formula	space group	functional	result
NbPd5Al	No. 123	r²SCAN	nearest neighbours (Pd–Al) 2.50 Å; nearest neighbours (Nb–Pd) 2.77 Å; nearest neighbours (Pd–Pd) 2.77 Å
C16H19BrO3	No. 2	r²SCAN+rVV10	nearest neighbours (C–H) 1.08 Å; nearest neighbours (C–O) 1.21 Å; nearest neighbours (C–C) 1.39 Å; nearest neighbours (C–Br) 1.90 Å
BaNiCuGe	No. 160	r²SCAN	nearest neighbours (Ni–Cu) 2.41 Å; nearest neighbours (Ni–Ge) 2.45 Å; nearest neighbours (Ba–Cu) 3.26 Å
NaNi2(SeO4)2(OH)·H2O	No. 8	r²SCAN+U	nearest neighbours (H–O) 0.97 Å; nearest neighbours (Se–O) 1.62 Å; nearest neighbours (Ni–O) 1.99 Å; nearest neighbours (Na–O) 2.40 Å